When the gas-phase ion-pair formation e⁻ + VEtCl3 → VEtCl2⁺ + Cl⁻ + e⁻ is calculated with CCSD(T)//ωB97X-D3(BJ) (remark: not checked against measurements; some of this molecule's thresholds have a large triples correction), the reaction threshold energy from thermochemistry at 0 K is 7.97 eV.

We ran HSE06 ΔSCF on r2SCAN+rVV10 geometries on a C atom (in C7H12HfNO; bonded to H, 2 C and Hf; one of 5 alike) of the adsorbed product of the step O-Hf(C5H5)(NMe2)2* + H2O → O-Hf(C5H5)(NMe2)(OH)* + HNMe2 (earlier: HfCp(NMe2)3 binds at O-H and loses NMe2 as HNMe2) on a-Ta2O5 with OH coverage of 4.7 nm⁻² (coverage 0.79 per nm²) (remark: not checked against measurements; one small patch, and a learned potential made the glass; the surface is metastable, as it has a lower form; the product may have lower forms) and found that its C 1s core-level shift (CLS) referenced to the C atom with H, 2 C and Hf neighbors in an isolated HfCp(NMe2)3 molecule is -0.47 eV.

We ran DFT-r2SCAN on B on Ge's site next to interstitial O in zinc-blende SiGe (space group F-43m) (an ordered alloy, charge -1, Cs symmetry, local vibrational mode: the 5th highest of 11, mostly of atoms other than the defect's O and B) and found that its fraction of the mode's kinetic energy on a Si atom 2.10 Å from the defect's B atom (larger fraction of 2 such atoms) is 0.24, its fraction of the mode's kinetic energy on a Si atom 2.10 Å from the defect's B atom (smaller fraction of 2 such atoms) is 0.20, its squared amplitude of the normalized mass-weighted eigenvector on a Si atom 2.11 Å from the defect B is 0.15, its squared amplitude of the normalized mass-weighted eigenvector on a Si atom 1.59 Å from the defect O is 0.09 and its fraction of the mode's kinetic energy localized on the defect's O atom is 0.02.

We ran r2SCAN ΔSCF on r2SCAN+rVV10 geometries on a surface Si atom (bonded to 4 Ni and Si, and to Ti and I of the adsorbate; level with the adsorbate-free surface's top heavy atom) beside intact adsorbed TiI4 on clean (010) face of orthorhombic NiSi (Pnma, shortest axis b) (coverage 0.89 per nm²) (remark: its lab check passed, but had no case like this; the thin slab distorts; the surface is metastable, as it has a lower form; partly dissociated, with a bond stretched by over 18%; at best metastable, as a reacted form is lower) and found that its Si 2p3/2 core-level binding energy relative to EF (calibrated against one experimental peak) is 99.48 eV, its Si 2p3/2 core-level shift with respect to the substrate line is -0.09 eV, its initial-state contribution to the Si 2p3/2 core-level shift relative to the substrate peak is -0.02 eV and its ΔBE_final(Si 2p3/2) vs. substrate peak is -0.07 eV.